First-principles data

Formula & Case & Theory & Energy relative to the P63mc (form 1) phase [meV/atom] \\
\hline
4H-SiC & started as P63mc (form 2) & PET-MAD-S 1.6 (machine-learned potential) & 1.83 \\
4H-ZnS & started as P63mc (form 2) & GGA-PBEsol & 0.81 \\